{"compound": "baddeleyite-type hafnia", "system": "strontium substituting for hafnium, best-case growth conditions for incorporation, μ_Sr = -5.72 eV and μ_Hf = -9.21 eV with the elemental standard states as zero", "method": "r2SCAN with HSE06 band edges", "remark": "not checked against measurements", "formation energy with Fermi level at valence band top (charge +2) [eV]": 4.36, "formation energy with Fermi level at valence band top (charge 0) [eV]": 4.75, "formation energy with Fermi level at valence band top (charge -2) [eV]": 6.88, "formation energy with Fermi level in mid gap [eV]": 1.19}
{"compound": "amorphous In-Ga-Zn-O (In:Ga:Zn = 2:1:1)", "system": "Zn atom (bonded to 3 O; 2.84 Å from the defect) at interstitial H (charge +1; as a hydroxyl; nearest metals In at 2.6 Å, In at 2.7 Å, In at 2.7 Å, Zn at 2.8 Å and Ga at 3.2 Å)", "method": "LAK on r2SCAN geometries", "remark": "such values missed their lab check; a learned potential made the glass", "quadrupole coupling C_Q of ⁶⁷Zn [MHz]": 60.9}
{"compound": "interstitial Mo in amorphous Ta2O5", "system": "defect charge +1, E_F at mid-gap, mean over cells (lowest-energy site in each)", "method": "PBEsol on r2SCAN geometries", "remark": "not checked against measurements; a learned potential made the glass", "solution energy (against bulk Mo) [eV]": 1.25, "solution energy (against a free Mo atom) [eV]": -5.87}
{"compound": "junction formed by CsCl-type RuSi(110) on bcc Mo(110)", "system": "stack order bottom → top, 11:6 coincidence-lattice match, strained by at most 1.8%, twist angle 9° between consecutive crystals' close-packed rows", "method": "LAK + Landauer transport", "remark": "the same calculation in r2SCAN missed its lab check on sharp joins of pure metals; an idealized interface", "specific resistance [fΩ m²]": 4.10, "mean electron reflection probability (incident from the lower Mo) [%]": 85.3, "mean electron reflection probability (incident from the upper RuSi) [%]": 54.8, "Landauer conductance per area [×10¹⁵ S/m²]": 0.1707}
{"compound": "N-N bond scission in adsorbed N2 to give 2 N* on Ru(0001) precovered by 11.8 F nm⁻²", "system": "periodic surface cell of 1.02 square nanometres", "method": "rev-vdW-DF2", "remark": "not checked against measurements", "reaction energy (each species adsorbed separately) [eV]": -0.01}
{"compound": "the gas-phase dissociative electron attachment e⁻ + Pt(CO)2(OH2) → Pt(CO)(OH2)⁻ + CO", "method": "ωB97M-V//ωB97X-D3(BJ)", "remark": "not checked against measurements", "thermochemical threshold energy at 0 K [eV]": 0.47}
{"compound": "zinc-blende gallium arsenide", "space_group": "F-43m", "system": "tantalum substituting for gallium, charge state 0, 2 unpaired spins, defect concentration 1e20 cm⁻³", "method": "HSE06 (partly with r2SCAN force constants) + T-matrix and Boltzmann transport", "remark": "the same calculation in r2SCAN missed its lab check; leaves out scattering by the defect's spin or reorientation; from a small supercell, whose images affect the defect strongly", "lattice thermal conductivity at 300 K (free paths limited by boundaries to 20 nm) [W/(m K)]": 5.93, "lattice thermal conductivity at 300 K (free paths limited by boundaries to 100 nm) [W/(m K)]": 11.5, "lattice thermal conductivity at 300 K (free paths limited by boundaries to 1000 nm) [W/(m K)]": 19.0}
{"compound": "gallium nitride", "space_group": "P63mc", "system": "Cu_i at a pure-edge threading dislocation with b = 1/3⟨11-20⟩, Burgers vector 1/3⟨11-20⟩, line along [0001], glide plane (1-100), core structure: 5/7 ring, one defect per 10.4 Å of line", "method": "DFT (r2SCAN)", "distance from Cu to its nearest atom (in the bulk, charge +1) [Å]": 1.99, "Löwdin charge of Cu (in the bulk, charge +1) [e]": 0.98}
{"compound": "silver", "space_group": "Fm-3m", "system": "freestanding 2.37-nm-thick (111)-oriented thin film, 10-layer slab at 300 K, current in the [10-1] direction", "method": "PBEsol on rescaled r2SCAN geometries", "remark": "not checked against measurements", "ballistic conductance per width [G₀/nm]": 27.7, "ballistic conductance per cross-sectional area [×10¹⁵ S/m²]": 0.917, "ratio to the bulk's ballistic conductance per area": 0.992, "ratio to the bulk's conductivity (at the same constant relaxation time)": 0.945}
{"compound": "the gas-phase dissociative electron attachment e⁻ + Hf(EtCp)(NMe2)2 → Hf(NMe2)2⁻ + EtCp", "method": "ωB97M-V//ωB97X-D3(BJ)", "remark": "not checked against measurements", "thermochemical threshold energy at 0 K [eV]": 4.27}
{"compound": "LaRh2B2C", "space_group": "I4/mmm", "system": "r2SCAN-optimized geometry", "method": "HSE06 + Boltzmann transport with a constant relaxation time", "remark": "the same calculation in r2SCAN missed its lab check on Hall coefficients for a constant mean free path", "ordinary weak-field Hall coefficient at 295 K (negative if electron-like) (field along a) [×10⁻¹⁰ m³/C]": 0.722, "ordinary weak-field Hall coefficient at 295 K (negative if electron-like) (field along c) [×10⁻¹⁰ m³/C]": 1.93, "ordinary weak-field Hall coefficient at 295 K (negative if electron-like) (averaged over directions) [×10⁻¹⁰ m³/C]": 1.13}
{"compound": "magnesium- and silicon-codoped wurtzite AlN, with 16.7% and 16.7% of cation sites occupied, respectively", "system": "(0001)-oriented film at +2% biaxial strain, single Al32Mg8Si8N48 special quasirandom structure, monodomain", "method": "DFT (r2SCAN)", "remark": "the same calculation in r2SCAN+rVV10 missed its lab check", "piezoelectric constant d33,f of a clamped film (along its normal) [pm/V]": 6.11}